DFT results

Compound & Space group & Theory & Result \\
\hline
Ta3GaN6 & I41/amd & r2SCAN & volume 12.4 A^3/atom \\
W4Ni3Cu6S20 & C2 & r2SCAN+rVV10 & volumetric mass density 5.73 g cm⁻³; cohesive energy Ec 4.52 eV/atom; total DOS at the Fermi energy 0.173 per eV per atom \\